Calculated properties

With r2SCAN, we obtain for KLiTmF$_5$ [#14] a NN Li–F separation of 1.83 Å, a NN Tm–F separation of 2.16 Å and a NN K–F separation of 2.59 Å.
With r2SCAN+rVV10, we obtain for Dy2CdTe4 [Fd-3m] a NN Cd–Te separation of 2.82 Å and a NN Dy–Te separation of 3.06 Å.
With r2SCAN, we obtain for Li6AsS5I [Cc] a NN As–S separation of 2.17 Å, a NN Li–S separation of 2.37 Å and a NN Li–I separation of 2.96 Å.
Calculations on Ca3PCl3 [Pm-3m] with r2SCAN+rVV10 yield a NN Ca–Cl separation of 2.83 Å and a NN Ca–P separation of 2.83 Å.
Calculations on monoclinic MoO6Sr2Ti [C2/m, No. 12] with r2SCAN+U yield a NN Ti–O separation of 1.95 Å, a NN Mo–O separation of 1.99 Å and a NN Sr–O separation of 2.61 Å.
With r2SCAN+U, we obtain for Th2S3-type Ti$_2$O$_3$ a NN Ti–O separation of 2.02 Å.
Calculations on Ba$_3$CaRu$_2$O$_9$ [#194] with r2SCAN yield a NN Ru–O separation of 1.88 Å, a NN Ca–O separation of 2.24 Å and a NN Ba–O separation of 2.93 Å.
Calculations on Ba$_2$NdRuO$_6$ [#12] with r2SCAN yield a NN Ru–O separation of 1.96 Å, a NN Nd–O separation of 2.32 Å and a NN Ba–O separation of 2.78 Å.